First-principles data

Q: What does HSE06 give for I [Immm] (r2SCAN structure, axes a < b < c) (remark: without dispersion, so weakly bound layers or chains may lie too far apart; the lattice has imaginary phonons at 295 K in one or more functionals)?
A: The vF (Fermi-surface average) is 14.9 ×10⁵ m/s.

Task: estimate the LAK result for Sc5Pd4Si6 [Immm] (r2SCAN structure, axes a < b < c).
Answer: vF (Fermi-surface average) 3.77 ×10⁵ m/s

Q: What does PBEsol give for full-Heusler LuPd2Sn (r2SCAN-relaxed structure)?
A: The vF (Fermi-surface average) is 6.39 ×10⁵ m/s.

Q: What does r2SCAN give for Al1 Au1 La1 [Pnma, orthorhombic] (crystal structure from r²SCAN, cell edges b, c, a in order of increasing length)?
A: The vF (Fermi-surface average) is 3.58 ×10⁵ m/s.

Q: What does PBEsol give for niobium indium carbide MAX phase [P63/mmc, hexagonal] (r2SCAN-relaxed structure)?
A: The vF (Fermi-surface average) is 5.13 ×10⁵ m/s.

Task: estimate the PBEsol result for Li2BaSi [Pmmn] (r2SCAN structure, axes a < c < b).
Answer: vF (Fermi-surface average) 3.53 ×10⁵ m/s

Task: estimate the r2SCAN + SOC result for Mo3 Si4 Y2 [P21/c, monoclinic] (DFT-r2SCAN optimised structure, c0 < a0 < b0).
Answer: vF (Fermi-surface average) 2.39 ×10⁵ m/s

Task: estimate the LAK result for P1 V1 Zr1 [Pnma, orthorhombic] (r²SCAN geometry, b < a < c setting).
Answer: vF (Fermi-surface average) 3.51 ×10⁵ m/s

Q: What does r2SCAN give for pyrite-type gold diantimonide (r2SCAN-relaxed structure)?
A: The vF (Fermi-surface average) is 8.04 ×10⁵ m/s.

Q: What does LAK give for strontium digallide (SrGa2) [P6/mmm, hexagonal] (r2SCAN-relaxed structure)?
A: The vF (Fermi-surface average) is 6.54 ×10⁵ m/s.

Q: What does LAK give for Ca1 Ge1 [Cmcm, orthorhombic] (DFT-r2SCAN optimised structure, c0 < a0 < b0)?
A: The vF (Fermi-surface average) is 5.28 ×10⁵ m/s.

Q: What does HSE06 give for La2Zn3Ge6 [Cmcm] (r2SCAN structure, axes c < a < b)?
A: The vF (Fermi-surface average) is 5.59 ×10⁵ m/s.